First-principles data

At the HSE06 level, Zr2ZnN (C2/m) shows an average volume per atom of 16.1 Å³ per atom.
At the GFN1-xTB (tight binding) level, tetragonal Ga4BAs5 (I-4m2, No. 119) (-2% uniaxial deformation along [100]) shows an average volume per atom of 21.4 Å³ per atom.